When substitutional tungsten on the titanium site (WTi) in Ti2AlN MAX phase (1 in every 16 substituted) is calculated with r²SCAN, the substitution energy is 2.0 eV.
We ran r²SCAN on substitutional boron on the silicon site (BSi) (site 2 of 5) in trigonal CSi5 (#156) (1 in every 20 substituted) (remark: doubtful: it includes the strain energy of another functional's geometry) and found that its substitution energy is -0.6 eV.